With optPBE-vdW, we obtain for 3R-tantalum disulfide (uniaxially strained by -3% along [0001]) a lowest optical phonon at the zone centre (negative if imaginary) of 220.6 cm⁻¹.
Calculations on tetragonal YRu2In2C [P4/mmm, no. 123] with SevenNet-0 (machine-learned potential) yield a volume of 18.1 Å³/atom.
With PBEsol, we obtain for tetragonal Al8CuIr3 [P422, no. 89] a density of 7.626 g/cm³, a mean distance to the nearest neighbour of 2.556 Å, a lattice constant a of 5.926 Å, a lattice constant c of 5.309 Å, a mean distance from Cu to its 10 nearest neighbours of 2.595 Å and a mean distance from Ir to its 10 nearest neighbours of 2.579 Å.
Calculations on hexagonal CaNi3Zn2 [P6/mmm, no. 191] with TASK yield a density of states within about 0.2 eV of the Fermi level of 0.509 states/eV per atom.
Calculations on tetragonal MnFeSi4 [P4/mmm, no. 123] with TM yield a magnetic moment of 0.10 μB/atom.
Calculations on tetragonal Rh2Ni4AlGe5 [I4/mmm, no. 139] with PBEsol yield a lowest optical phonon at the zone centre (negative if imaginary) of -43.33 cm⁻¹.
Calculations on trigonal Ba2SrTiSn2O9 [P-3m1, no. 164] with r2SCAN yield a density of 6.544 g/cm³, a mean distance to the nearest neighbour of 2.177 Å, a lattice constant a of 5.747 Å, a lattice constant c of 7.022 Å, a mean distance from Ba to its 12 nearest neighbours of 2.876 Å and a mean distance from Sr to its 12 nearest neighbours of 2.862 Å.
With rev-vdW-DF2, we obtain for 1T-niobium ditelluride [P-3m1, no. 164] (uniaxially strained by -1.5% along [1-100]) a lowest optical phonon at the zone centre (negative if imaginary) of 106.2 cm⁻¹.
With PET-MAD-S 1.6 (machine-learned potential), we obtain for trigonal InAl2P3 [P3m1, no. 156] (biaxial ε_∥ = +1%, (0001) plane) a volume of 22.5 Å³/atom.
With PBEsol, we obtain for tetragonal Hf4W [I4/m, no. 87] a bulk modulus of 119 GPa.
With r2SCAN, we obtain for rhombohedral zinc selenide [R3m, no. 160] a lattice constant a of 4.001 Å, a lattice constant c of 49.24 Å, a density of 5.268 g/cm³ and a mean distance to the nearest neighbour of 2.453 Å. Experiment gives ZnSe (F-43m) a density of 5.27 g/cm³ (Irtran 4).
With LDA, we obtain for tetragonal Ta3Mg [P4/mmm, no. 123] (remark: without LO-TO splitting) a highest zone-center phonon of 297 cm-1.
Calculations on orthorhombic KLi2F3 [Immm, no. 71] with SevenNet-l3i5 (machine-learned potential) yield a bulk modulus of 44 GPa.
Calculations on monoclinic Pb4Cd2S3Se3 [C2/m, no. 12] (uniaxially strained by +0.75% along [010]) with HSE06 yield a volume of 25.9 Å³/atom.
With rVV10, we obtain for rhombohedral C5P4 [R3c, no. 161] (under 1 GPa) a lowest optical phonon at the zone centre (negative if imaginary) of 40.05 cm⁻¹.
Calculations on Ba3P2O2Se6 [P-3m1] (+1.5% biaxial strain in the (0001) plane) with r2SCAN yield an energy relative to the unstrained cell of 1.817 meV/atom and a mean in-plane stress, positive in tension of 0.667 GPa.
Calculations on cubic ZrAuCuAl [F-43m, no. 216] with MACE-MPA-0 (machine-learned potential) (remark: without LO-TO splitting) yield a highest zone-center phonon of 224 cm-1.
With PBEsol+D3(BJ), we obtain for rhombohedral Na4BaAs2 [R-3m, no. 166] a volume of 25.0 Å³/atom.
Calculations on monoclinic ordered Zr0.5Ti0.5Te2 [P2/m, no. 10] with rVV10 yield a volume of 29.7 Å³/atom.
With revTPSS, we obtain for orthorhombic Ca4MgTe2S3 [Imm2, no. 44] (remark: doubtful: it includes the strain energy of another functional's geometry) an energy of mixing from Ca4MgS5 and Ca4MgTe5 in the Immm structure of 74.35 meV/atom.
With BLYP, we obtain for GaAl3 [C2/m] a formation energy of 0.05 eV/atom.
Calculations on tetragonal Ti2InSb3 [P-4m2, no. 115] with PET-OMAD-S (machine-learned potential) yield a volume of 21.3 Å³/atom.
With PBEsol, we obtain for Si5C2Ge3 [R3m] a bulk modulus of 95 GPa.
With PBE0, we obtain for orthorhombic Cs2Pd2PtSe4 [Fmmm, no. 69] (biaxially strained by +1.5% in the (010) plane, cell otherwise fixed) a calculated band gap of 2.54 eV.